| crystal | space group | case | functional | result |
|---|---|---|---|---|
| PtNi2 | C2/m | (100) surface, 11.6 Å film | r²SCAN | average nearest-neighbor distance 2.512 Å; z_max − z_min of the slab's atomic positions 10.20 Å; minimum distance between any two atoms 2.455 Å |
| orthorhombic Sc₃Se (scandium selenide) | #63 | (001) facet, 16.9 Å film | r²SCAN | average nearest-neighbor distance 2.766 Å; z_max − z_min of the slab's atomic positions 16.05 Å; minimum distance between any two atoms 2.726 Å |
| tetragonal SmSF | #129 | (100) facet, 9.6 Å film | GGA-PBEsol | average nearest-neighbor distance 2.507 Å; z_max − z_min of the slab's atomic positions 9.611 Å; minimum distance between any two atoms 2.249 Å |
| orthorhombic intermetallic Fe₅Ir | #65 | (010) facet, 8.6 Å film | r²SCAN | average nearest-neighbor distance 2.479 Å; z_max − z_min of the slab's atomic positions 7.272 Å; minimum distance between any two atoms 2.473 Å |
| ordered Hf₀.₅Zr₀.₅Zn₂ | - | (100) surface slab, about 8 Å thick ({11-20} on the underlying hexagonal axes), with Li for the outermost Zn | GGA-PBEsol | average nearest-neighbor distance 2.600 Å; geometric thickness (center to center of the outermost atoms) 7.234 Å; substituent–host NN distance in the slab 2.726 Å |
| orthorhombic intermetallic Hf₂Ga₂Al | #43 | (100) facet, 11.6 Å film | r²SCAN | average nearest-neighbor distance 2.644 Å; z_max − z_min of the slab's atomic positions 10.83 Å; minimum distance between any two atoms 2.513 Å |
| tetragonal intermetallic Ti₂Bi | #139 | (100) facet, 8.1 Å film | r²SCAN | average nearest-neighbor distance 2.835 Å; z_max − z_min of the slab's atomic positions 7.054 Å; minimum distance between any two atoms 2.718 Å |
| hexagonal Sc₄SnBiN₂ (scandium tin bismuth nitride) | #187 | (11-20) facet, 8.3 Å film | r²SCAN | average nearest-neighbor distance 2.355 Å; z_max − z_min of the slab's atomic positions 8.129 Å; minimum distance between any two atoms 2.056 Å |
| CaMgBi | I4/mmm | (100) surface, 4.5 Å film | r²SCAN | average nearest-neighbor distance 3.085 Å; z_max − z_min of the slab's atomic positions 2.201 Å; minimum distance between any two atoms 3.032 Å |
| MgCd4S3Se2 | R3m | (11-20) surface, 8.3 Å film | HSE | average nearest-neighbor distance 2.496 Å; z_max − z_min of the slab's atomic positions 7.031 Å; minimum distance between any two atoms 2.374 Å |
| platinum | - | (10-10) surface slab, about 10 Å thick, with Ir for the outermost Pt | GGA-PBEsol | average nearest-neighbor distance 2.684 Å; geometric thickness (center to center of the outermost atoms) 6.958 Å; substituent–host NN distance in the slab 2.684 Å |
| cubic intermetallic RhNiCuGa | #216 | (110) facet, 4.1 Å film | r²SCAN | average nearest-neighbor distance 2.472 Å; z_max − z_min of the slab's atomic positions 2.323 Å; minimum distance between any two atoms 2.458 Å |